Calculated properties

crystal, space group, system, method, remark, result
"(2×1)-reconstructed Si(100) surface with one Si–OH and one Si–H per dimer, all Si–OH on the same side of the row", -, "C atom (in C4H12NSi; bonded to 2 H, N and C; one of 2 alike) of the adsorbed product of the step O-H* + SiH2(NEt2)2 → O-SiH2(NEt2)* + HNEt2, coverage 0.85 per nm²", r2SCAN ΔSCF on r2SCAN+rVV10 geometries, "not checked against measurements; the surface is metastable, as it has a lower form; the product may have lower forms", "core-level C 1s binding-energy shift (relative to C bonded to 2 H, N and C in gaseous SiH2(NEt2)2) -0.56 eV; initial-state part of the C 1s shift (relative to C bonded to 2 H, N and C in gaseous SiH2(NEt2)2) 0.58 eV; final-state (screening) part of the C 1s shift (relative to C bonded to 2 H, N and C in gaseous SiH2(NEt2)2) -1.14 eV"
CuCl(110), -, "reaction Cu* + Cl* + HCOOH(g) → Cu(HCOO)* + HCl(g) at a top Cu atom (originally bonded to 3 Cl), 1.60 nm² cell", rev-vdW-DF2//r2SCAN+rVV10, "not checked against measurements; the whole slab distorted, so it may not be the real surface", reaction energy of the ligand's uptake 0.72 eV
α-quartz SiO2, P3221, "Tc on Si's site, charge +1, spin 1, about C2 symmetry, nucleus: Si with 4 O at 1.59 to 1.66 Å, 3.23 Å from the atom with the most spin, mean of 2 alike", HSE06, the isotropic part lacks core polarization, isotropic ²⁹Si hyperfine coupling a -6.18 MHz; axial ²⁹Si hyperfine coupling b (A∥ = a + 2b) -0.98 MHz
H-covered InN(0001), -, "reaction Ga(CH3)3(g) + H* → Ga(CH3)2* + CH4(g) (exchange with a surface group; the molecule's C atom bonds to the surface group's H atom, and the rest of the molecule stays on the surface) at a surface In atom, H on three top atoms in four, 1.30 nm² cell", r2SCAN+rVV10, not checked against measurements, "adsorption energy before reaction (negative if bound) -1.06 eV; reaction energy (from the separated reactants to the separated products) -1.62 eV; reaction energy (from the separated reactants to the adsorbed products, before desorption) -1.74 eV; desorption energy of the gaseous product 0.12 eV"